At the r2SCAN level, Nᵢ migration in rutile GeO₂ (singly positive) (remark: this method missed its lab check) shows a 3D migration barrier of 0.93 eV.

At the r2SCAN level, In migration by the interstitial mechanism in SiC (3C, charge +3) (remark: this method missed its lab check) shows a 3D migration barrier of 3.60 eV.

At the r2SCAN level, Hᵢ migration in α-quartz SiO₂ (singly positive) (remark: this method missed its lab check) shows a migration energy along the [0 0 1] direction of 0.31 eV.

According to RPA+ on HSE06's orbitals, Beᵢ migration in monoclinic HfO₂ (doubly positive) (remark: this method missed its lab check) has a migration energy along the [0 0 1] direction of 0.64 eV.

At the HSE06 level, Ruᵢ migration in diamond-cubic C (net charge 0, unpaired electrons: 2) (remark: If the spin changes on the way, to 0 unpaired electrons, the barrier in r2SCAN could be as low as 4.01 eV; If the spin changes on the way, to 0 unpaired electrons, the barrier in HSE06 could be as low as 3.85 eV) shows a 3D migration barrier of 4.27 eV.

According to HSE06, Siᵢ migration in zincblende BAs (net charge 0) (remark: this method missed its lab check) has a 3D migration barrier of 1.91 eV.

At the RPA+ on r2SCAN's orbitals level, Cuᵢ migration in zincblende InP (singly positive) shows a 3D migration barrier of 0.66 eV.

According to HSE06, In migration by the vacancy mechanism in BN [F-43m] (zinc-blende, on B's site, paired with a vacancy of B, charge -3) has a 3D migration barrier of 3.46 eV and a highest saddle-point energy for solute jumps of 0.08 eV.

At the RPA+ on r2SCAN's orbitals level, Znᵢ migration in bixbyite Y₂O₃ (net charge 0) (remark: In r2SCAN a form with the displaced host atom further from the guest, or the host further rearranged, lies up to 0.4 eV below the lowest compact form; this method missed its lab check) shows a 3D migration barrier of 0.31 eV.

At the RPA+ on HSE06's orbitals level, diffusion of As-site Se via As vacancies in zincblende GaAs (doubly positive) (remark: The guest and the vacancy have formal charges of one sign, so they may repel, and be kept together only by the definition; The program warned of gap_may_close; this method missed its lab check) shows a 3D migration barrier of 2.35 eV.

At the r2SCAN level, Au migration by the interstitial mechanism in LiTaO3 [R3c] (rhombohedral, charge +3) shows a 3D migration barrier of 1.84 eV.

According to HSE06, Mn migration by the interstitial mechanism in Al2O3 [R-3c] (corundum, charge +1) (remark: At the highest saddle the closed shell isn't the lowest electronic state; If the spin changes on the way, to 4 unpaired electrons, the barrier in r2SCAN could be as low as 2.69 eV; If the spin changes on the way, to 4 unpaired electrons, the barrier in HSE06 could be as low as 2.47 eV; If the spin changes on the way, to 2 unpaired electrons, the barrier in r2SCAN in the smaller cell could be as low as 3.43 eV) has an Em in the (0 0 1) plane of 4.39 eV.

At the r2SCAN on a learned potential's paths level, Vac_Ag migration in Ag₂SiS₃ [P2₁/c, No. 14] (ion charge: 1, path: the easiest) shows a diffusion barrier of 0.16 eV.

At the r2SCAN level, C migration by the interstitial mechanism in InGaAs2 (ordered zinc-blende, charge +2) shows an Em in the (0 0 1) plane of 0.94 eV.

According to r2SCAN, Coᵢ migration in ordered ferroelectric ZrHfO₄ (net charge 0, unpaired electrons: 1) has a migration energy along [1 0 0] of 1.64 eV, an upper bound to the energy barrier for 2D migration in the (0 1 0) plane of 1.99 eV and an Em (3D, upper bound) of 2.99 eV.

According to HSE06, Ca migration by the interstitial mechanism in MoS2 [P63/mmc] (bulk 2H, charge +2) (remark: r2SCAN's barrier changed by -0.28 eV from the smaller supercell to the larger, so it may not be converged in the cell's size) has an Em in the (0 0 1) plane of 1.47 eV.

According to HSE06, Niᵢ migration in wurtzite GaN (net charge 0) has an Em in the (0 0 1) plane of 0.88 eV.

At the HSE06 level, Moᵢ migration in zincblende CdTe (singly positive, unpaired electrons: 5) shows a 3D migration barrier of 0.24 eV.

According to r2SCAN, Gaᵢ migration in zincblende ZnS (triply positive) (remark: this method missed its lab check) has a 3D migration barrier of 2.07 eV.

At the RPA+ on r2SCAN's orbitals level, Niᵢ migration in ordered zincblende SiGe (net charge 0) shows a 3D migration barrier of 0.32 eV.

According to HSE06, Arᵢ migration in rhombohedral AlLaO₃ (net charge 0) has a 3D migration barrier of 0.97 eV.

At the r2SCAN level, Taᵢ migration in diamond-cubic Ge (singly positive, unpaired electrons: 2) shows a 3D migration barrier of 1.11 eV.

At the HSE06 level, Sn migration by the vacancy mechanism in In2O3 [Ia-3] (bixbyite, on In's site, paired with a vacancy of In, charge -2) shows a 3D migration barrier of 2.78 eV and a highest saddle-point energy for solute jumps of 2.77 eV.

According to RPA+ on r2SCAN's orbitals, diffusion of Zr-site Nb via Zr vacancies in monoclinic ZrO₂ (triply negative) (remark: this method missed its lab check) has a migration energy along the [0 0 1] direction of 3.21 eV.

At the HSE06 level, Cuᵢ migration in β-Ga₂O₃ (doubly positive, unpaired electrons: 1) (remark: this method missed its lab check) shows a migration energy along the [0 1 0] direction of 0.29 eV.

According to HSE06 on a learned potential's paths, Liᵢ migration in NbTa₃Li₄O₁₂ [R3, No. 146] (ion charge: 1, path: the easiest) has a diffusion barrier of 0.72 eV.

According to HSE06, diffusion of O-site Cl via O vacancies in wurtzite BeO (triply positive) (remark: The guest and the vacancy have formal charges of one sign, so they may repel, and be kept together only by the definition) has an Em in the (0 0 1) plane of 2.46 eV and a highest saddle-point energy for solute jumps of 1.29 eV.

According to r2SCAN, Fᵢ migration in zincblende AlAs (singly negative) (remark: not checked against measurements) has a 3D migration barrier of 1.40 eV.

At the HSE06 level, O migration by the interstitial mechanism in CaF2 (fluorite-type, charge 0) (remark: this method missed its lab check) shows a 3D migration barrier of 0.48 eV.

According to RPA+ on HSE06's orbitals, Tiᵢ migration in β-Si₃N₄ (doubly positive, unpaired electrons: 2) (remark: this method missed its lab check) has a migration energy along the [0 0 1] direction of 0.66 eV.

At the r2SCAN on a learned potential's paths level, Caᵢ migration in Ca₃B₄H₁₂O₃ [Cmc2₁, No. 36] (ion charge: 2, path: the easiest) shows a diffusion barrier of 1.96 eV.

At the RPA+ on r2SCAN's orbitals level, Ag migration by the interstitial mechanism in HfSiO4 (zircon-type, charge 0, unpaired electrons: 1) (remark: The program warned of lost_moment; this method missed its lab check) shows a migration energy along the [0 0 1] direction of 0.07 eV.